Formula & Symmetry & Case & Functional & Remark & Result \\
\hline
Ga$_4$AsSb$_3$ & No. 115 & neutral As self-interstitial (As$_{\mathrm{i}}$), 32-atom cell, from the pure elements & hybrid DFT (HSE06) & doubtful: it includes the strain energy of another functional's geometry & formation energy 3.0 eV \\
Nb$_5$CrMn$_4$ & No. 123 & (1 1 0) face, 6.4 Å film & hybrid DFT (HSE06) & - & work function 4.5 eV \\
Cd$_2$ZnSeTe$_2$ & No. 119 & neutral Zn vacancy defect (VZn), 30-atom cell & DFT (r2SCAN) & - & mean outward shift of the defect site's first shell of neighbours -0.148 Å; largest shift of a host atom 0.153 Å \\
L12 Fe3Ga & Pm-3m & Au substituting for Fe, 1 in 24 & DFT (r2SCAN) & - & density of states within about 0.4 eV of the Fermi level 0.469 states/eV per atom; spin polarisation near the Fermi level -40.46 %; net spin moment of the cell 56.94 μB; largest spin moment on one atom 2.692 μB \\
SrPdAgGe$_2$ & No. 119 & - & TM & - & density of states within about 0.4 eV of the Fermi level 0.451 states/eV per atom \\
Sc$_3$Co$_2$Pd & No. 123 & Al-on-Co substitution (AlCo), 1 in 8 & DFT (PBEsol) & - & density of states within about 0.4 eV of the Fermi level 0.590 states/eV per atom; spin polarisation near the Fermi level 4.92 %; largest spin moment on one atom 0.643 μB \\
BaSr & - & slab cut parallel to the (10-10) plane, about 11 Å thick & LDA+U & - & calculated band gap 0.0 eV \\
CaNbVO$_6$ & No. 8 & - & DFT (r2SCAN) & doubtful & hole mass (harmonic mean over directions) 4.158 m_e \\
thulium iron silicide TmFe2Si2 & I4/mmm & - & MS-B86bl & doubtful & volume 15 Å³ per atom \\
Ba$_2$SrGaO & No. 123 & - & vdW-DF3-opt1 & - & density of states within about 0.4 eV of the Fermi level 0.661 states/eV per atom \\
Zr2TiS3Se3 & Cm & sheet, 2 layers & r²SCAN+D3(BJ) & - & calculated band gap 0.5 eV \\
Pd2CuIn4 & R-3m & - & DFT (PBEsol) & - & elastic constant C33 129.2 GPa; elastic constant C44 34.84 GPa; Poisson's ratio (Hill average) 0.419 \\
Bi$_2$TaNbO$_8$ & No. 3 & - & DFT (PBEsol) & - & formation energy -2.3 eV per atom \\
IrO$_2$ (iridium oxide) & No. 205 & As-on-O substitution (AsO), 1 in 16 & vdW-DF & - & density of states within about 0.4 eV of the Fermi level 0.600 states/eV per atom \\
KNa2P & Pmmn & (100) surface, 9.8 Å film & DFT (r2SCAN) & - & electron affinity 2.6 eV \\
Co$_4$Ni$_2$Pt$_3$Cu & No. 8 & - & PET-OMat-S (machine-learned potential) & - & bulk modulus 195 GPa \\